reaction RuCp2* + H* → Ru(Cp)* + CpH* on Ru(0001) by rev-vdW-DF2 (remark: this method missed its lab check; the path may rise further; only an estimate, as no saddle converged) -> activation energy E_a (reference: reactants adsorbed separately) 0.99 eV
the reaction Mo(PhEt)2* + O* → Mo(PhEt)* + cyclo[C(CH2CH3)CHCH(O)CHCHCH]* on Mo(111), PhEt: ethylbenzene by RPBE//rev-vdW-DF2 (remark: only an estimate, as no saddle converged) -> activation energy E_a (reference: reactants adsorbed separately) 0.41 eV
the reaction RhH* + H* → Rh* + H2* on Rh(111) by r2SCAN+rVV10//rev-vdW-DF2 (remark: the same calculation in rev-vdW-DF2 missed its lab check; the slab's lower magnetic state isn't used) -> activation energy E_a (reference: reactants adsorbed separately) 0.72 eV